Calculations on half-Heusler ErNiSb in No. 216 with HSE12s yield a magnetic moment per atom of 1.0 μ_B/atom.
With GGA-PBEsol, we obtain for ordered HgS0.5Se0.5 in No. 160 (12% unlike-species pairs, R3m ordering) an energy difference ΔE with respect to the R3m arrangement having 25% dissimilar-atom pairs of -0.190 meV atom⁻¹.
Calculations on Ag4Ni4Bi in No. 139 with PET-OMat-S (machine-learned potential) yield a bulk modulus B_0 of 107 GPa.
Calculations on BeCdHgSe3 in No. 156 (+1% (0001) biaxial strain, out-of-plane dimension fixed) with GGA-PBEsol yield a strain energy of 1.539 meV atom⁻¹ and a direction-averaged in-plane stress σ_ip (positive for tension) of 1.105 GPa.
Calculations on TiCoRhSi in No. 65 (ε_biax = +2% in the (001) plane) with PET-OMat-S (machine-learned potential) yield a strain energy of 12.00 meV atom⁻¹ and a direction-averaged in-plane stress σ_ip (positive for tension) of 7.363 GPa.
Experimentally, unstrained Al2O3 (α (sapphire), R-3c) has a band gap of 8.8 eV. Calculations on theta-alumina in No. 12 (+2.25% shear deformation between [100] and [010]) with r²SCAN yield a calculated smallest direct gap of 5.867 eV.
With rVV10, we obtain for CH4N2Se in P-421m (+1% biaxial strain in the (001) plane) a volume per atom of 14 Å³/atom.
With WC, we obtain for Zn2Si2As3Sb in No. 5 (remark: doubtful: it includes the strain energy of another functional's geometry) a formation energy per atom of -0.1 eV atom⁻¹.
Calculations on ZrZn2Sb in No. 119 with RPA@r2SCAN (remark: doubtful: it includes the strain energy of another functional's geometry) yield a formation energy per atom of -0.4 eV atom⁻¹.
Calculations on WFeIr6 in No. 123 with MACE-MPA-0 (machine-learned potential) yield a modulus of rigidity (Hill average) of 220.5 GPa, a Young's modulus (Voigt–Reuss–Hill average) of 545.7 GPa, a ν_VRH of 0.237, a polycrystalline longitudinal sound velocity of 5.668 km/s, a polycrystalline shear wave velocity of 3.326 km/s and a Debye temperature derived from elastic moduli of 450.1 K.
Calculations on Cr6FeCoB4 in No. 38 (ε_biax = -1.6% in the (001) plane) with N12 yield a near-Fermi-level density of states (DOS, window half-width ≈ 0.4 eV) of 0.801 states/eV per atom.
Calculations on ordered Al0.5Ga0.5Se in No. 8 with r2SCAN+D3(BJ) yield a calculated smallest direct gap of 1.973 eV.